Calculated properties

r2SCAN gives Pd6WMg in #123 a real dielectric function ε1(633 nm) of 2.4 and an imaginary part of the dielectric function at 633 nm of 36.
r2SCAN predicts that In4Ag4Sr3 in #71 has a real dielectric function ε1(633 nm) of -13 and an imaginary part of the dielectric function at 633 nm of 7.3.
r2SCAN predicts that Al2ZnCu in #166 has a real dielectric function ε1(633 nm) of -21 and an imaginary part of the dielectric function at 633 nm of 25.
r2SCAN gives Ca5Ni15B4 in P63/mmc a real dielectric function ε1(633 nm) of -5.4 and an imaginary part of the dielectric function at 633 nm of 18.
r2SCAN gives CoLa2CaSr in #123 a real dielectric function ε1(633 nm) of -0.62 and an imaginary part of the dielectric function at 633 nm of 16.
r2SCAN gives ordered Ba0.75Sr0.25Mg2 in #160 a real dielectric function ε1(633 nm) of -11 and an imaginary part of the dielectric function at 633 nm of 7.9.
r2SCAN gives Ir3Hf2Sc in #123 a real dielectric function ε1(633 nm) of -0.59 and an imaginary part of the dielectric function at 633 nm of 21.
r2SCAN gives Y3BC3 in P4/mmm a real dielectric function ε1(633 nm) of 5.8 and an imaginary part of the dielectric function at 633 nm of 7.3.